Task: estimate the PBE result for ZnHfF<sub>6</sub> (Fm-3m, no. 225).
Answer: calculated min. direct gap 6.635 eV

Task: estimate the PBE result for a 2D form of Hf<sub>2</sub>S<sub>2</sub>SeTe (-1.2% biaxial strain in its plane) (remark: doubtful).
Answer: work function Φ 4.9 eV

Q: What does PBE+U give for Eu<sub>3</sub>Ga<sub>2</sub>As<sub>4</sub> (C2/c, no. 15)?
A: The highest spin moment of any atom is 6.740 μ_B.

Task: estimate the MACE-MPA-0 (machine-learned potential) result for In<sub>4</sub>GeO<sub>8</sub> (C2/m, no. 12).
Answer: compression modulus 76 GPa

Task: estimate the PET-OMat-S (machine-learned potential) result for Ba<sub>2</sub>InNbO<sub>6</sub> (P4/mmm, no. 123).
Answer: lowest optical-branch frequency at the BZ center (negative for an imaginary mode) -219.8 cm^-1

Task: estimate the CHGNet 0.3.0 (machine-learned potential) result for PtNiGeSi (Pmn2<sub>1</sub>, no. 31) (-0.8% uniaxial strain along [001]).
Answer: strain energy 0.237 meV per atom and uniaxial stress (tension positive) -0.626 GPa

Q: What does PBE give for AlTaO<sub>4</sub> (P-4m2, no. 115) (remark: doubtful: it includes the strain energy of another functional's geometry)?
A: The formation energy is -2.8 eV atom⁻¹.

Measurements on Ti2CAl (211 MAX phase, P63/mmc) at ambient pressure find a density of 4.1 g/cm³.
Task: estimate the PBE result for Ti2CAl (R-3m) (at 2 GPa).
Answer: a-axis length 3.054 angstrom, lattice parameter c 20.58 angstrom, D<sub>calc</sub> 4.038 g cm⁻³, avg. NN distance r<sub>NN</sub> 2.299 angstrom and ⟨d⟩ from the Al site to its 12 NNs 2.970 angstrom

Task: estimate the PBE+D3(BJ) result for WMoS<sub>3</sub>Se (P3m1, no. 156) (+0.8% biaxial strain in the (0001) plane).
Answer: strain component in the direction normal to (0001) -0.268 %

Q: What does MEAM (force field) give for Fe<sub>2</sub>CoNi (P4/mmm, no. 123)?
A: The lowest optical-branch frequency at the BZ center (negative for an imaginary mode) is 197.1 cm^-1.

Task: estimate the r²SCAN+rVV10 result for RuCoNiSi<sub>6</sub> (P3m1, no. 156) (+1.5% biaxial strain in the (0001) plane).
Answer: electronic DOS in a window of about ±0.2 eV centered on the Fermi energy 0.298 states/eV per atom

Q: What does GW (G0W0 from PBE) give for cubic CsPbBr<sub>3</sub>?
A: The calculated bandgap is 2.4 eV.